Calculated properties

formula & symmetry & system & functional & result & experimental value \\
\hline
PbSn2O6 & P21/c & - & r²SCAN & density 7.96 g/cm³; energy above competing phases 20 meV/atom; cohesive energy 4.48 eV/atom & - \\
Ga$_2$TeSe & No. 186 & - & r²SCAN+rVV10 & density 5.23 g/cm³; energy above competing phases 32 meV/atom; cohesive energy 3.33 eV/atom & - \\
Mg$_2$SeS & No. 166 & - & r²SCAN+rVV10 & density 3.51 g/cm³; energy above competing phases 16 meV/atom; cohesive energy 3.92 eV/atom & - \\
LiWAs & No. 216 & no spin & r²SCAN+rVV10 & density 9.06 g/cm³; cohesive energy 3.96 eV/atom; states at Fermi level 1.386 per eV per atom & - \\
Ba$_7$Bi$_8$O$_{24}$ & No. 82 & - & r²SCAN & density 7.77 g/cm³; energy above competing phases 7 meV/atom; cohesive energy 4.46 eV/atom; states at Fermi level 0.12 per eV per atom & - \\
CaLaAgSeS$_2$ & No. 62 & - & r²SCAN & density 4.98 g/cm³; energy above competing phases 93 meV/atom; cohesive energy 4.67 eV/atom & - \\
La3Ga5HfO14 & P321 & - & r²SCAN & density 6.30 g/cm³; energy above competing phases 2 meV/atom; cohesive energy 6.02 eV/atom & - \\
YCo2Si2 & I4/mmm & - & r²SCAN & density 6.05 g/cm³; energy above competing phases -96 meV/atom; cohesive energy 5.34 eV/atom; states at Fermi level 0.42 per eV per atom & - \\
AlAs & P42/mnm & - & r²SCAN+rVV10 & density 3.56 g/cm³; energy above competing phases 79 meV/atom; cohesive energy 3.93 eV/atom & AlAs (zincblende, F-43m): density 3.7 g/cm³ (298 K), cohesive energy 4 eV per atom \\
Cs$_2$TlSb$_7$ & No. 2 & - & r²SCAN+rVV10 & density 4.76 g/cm³; energy above competing phases 68 meV/atom; cohesive energy 2.55 eV/atom & - \\
MgSnP2 & I-42d & - & r²SCAN+rVV10 & density 3.43 g/cm³; energy above competing phases -4 meV/atom; cohesive energy 3.50 eV/atom & - \\
SbOCl & No. 129 & - & r²SCAN+rVV10 & density 5.42 g/cm³; energy above competing phases 29 meV/atom; cohesive energy 3.63 eV/atom & SbOCl (P21/c): density 4.31 g/cm³ \\
PdPbBi & No. 107 & - & r²SCAN & density 11.40 g/cm³; energy above competing phases 25 meV/atom; cohesive energy 3.26 eV/atom; states at Fermi level 0.37 per eV per atom & - \\
AlHf$_4$N$_5$ & No. 156 & - & r²SCAN & density 11.67 g/cm³; energy above competing phases 166 meV/atom; cohesive energy 6.99 eV/atom; states at Fermi level 0.26 per eV per atom & - \\
ZrRuSe & No. 216 & - & r²SCAN+rVV10 & density 8.09 g/cm³; energy above competing phases 295 meV/atom; cohesive energy 5.89 eV/atom & - \\
BaCu$_2$As$_4$ & No. 139 & - & r²SCAN+rVV10 & density 6.01 g/cm³; energy above competing phases 77 meV/atom; cohesive energy 3.64 eV/atom; states at Fermi level 0.26 per eV per atom & - \\
TiWC$_2$ & No. 194 & - & r²SCAN & density 10.50 g/cm³; energy above competing phases 9 meV/atom; cohesive energy 7.57 eV/atom; states at Fermi level 0.09 per eV per atom & - \\
TcIrSi3 & Pbcn & - & r²SCAN & density 8.82 g/cm³; energy above competing phases 11 meV/atom; cohesive energy 6.10 eV/atom & - \\
A-site-ordered perovskite SrCu$_3$Sn$_4$O$_{12}$ & - & - & r²SCAN+U & density 6.88 g/cm³; energy above competing phases 10 meV/atom & - \\
Cu$_6$AlSi & No. 187 & - & r²SCAN & density 7.65 g/cm³; energy above competing phases 25 meV/atom; cohesive energy 4.07 eV/atom; states at Fermi level 0.30 per eV per atom & - \\
RhAsSe & Pbca & - & r²SCAN+rVV10 & density 7.96 g/cm³; energy above competing phases 21 meV/atom; cohesive energy 4.53 eV/atom & RhAsSe (pyrite-type derivative): density 8.16 g/cm³ (298 K, X-ray density) \\
NaY$_3$Se$_4$ & No. 139 & - & r²SCAN & density 5.22 g/cm³; energy above competing phases 5 meV/atom; cohesive energy 4.95 eV/atom; states at Fermi level 0.35 per eV per atom & - \\
AlGe$_8$Sb & No. 44 & - & r²SCAN+rVV10 & density 5.07 g/cm³; energy above competing phases 48 meV/atom; cohesive energy 3.90 eV/atom & - \\
GeW2O6 & Pbcn & - & r²SCAN+U & density 9.23 g/cm³; energy above competing phases 43 meV/atom & - \\